Calculated properties

## Hf4PtPd (P4/mmm)
DFT (r2SCAN) results
c-axis resistivity scaling figure of merit (ρ0λ): 14.64 10⁻¹⁶ Ω m²

## monoclinic AlNbO4 (C2/m)
DFT (r2SCAN) results
computed E_gap: 4.04 eV

## HfZrB4 (P6/mmm)
revTPSS results
near-Fermi-level density of states (DOS, window half-width ≈ 0.2 eV): 0.107 states/eV per atom

## CaCdCu4O6 (Pmm2), +1.5% biaxial strain in the (100) plane
r2SCAN+SOC results
near-Fermi-level density of states (DOS, window half-width ≈ 0.4 eV): 0.287 states/eV per atom
strain energy per atom: 1.838 meV per atom
⟨σ∥⟩ (tension positive): 1.638 GPa

## Ti3S2Se4 (P-3m1)
HSE06+D3(BJ) results
near-Fermi-level density of states (DOS, window half-width ≈ 0.2 eV): 0.158 states/eV per atom
arithmetic mean of the Voigt and Reuss shear moduli: 37.80 GPa
isotropic Young's modulus in the Voigt–Reuss–Hill (VRH) scheme: 89.69 GPa
elastic tensor component C11: 143.2 GPa
elastic tensor component C12: 28.48 GPa
elastic tensor component C13: 13.50 GPa

## Zn2SnSeS3 (Cm)
hybrid DFT (HSE06) results
lattice constant a: 7.800 Å
lattice parameter b: 7.894 Å
c: 6.623 Å
ρ: 4.231 g/cm3
mean distance to the closest neighbouring atom: 2.381 Å
β (conventional cell): 125.2 deg

## Ti3InB (Pm-3m)
mBEEF results
heat of formation: -0.45 eV per atom

## ScNbO4 (Cmc21)
HSE06+BSE results
binding energy of the first direct exciton: 0.543 eV
589 nm refractive index with excitonic contributions included: 2.292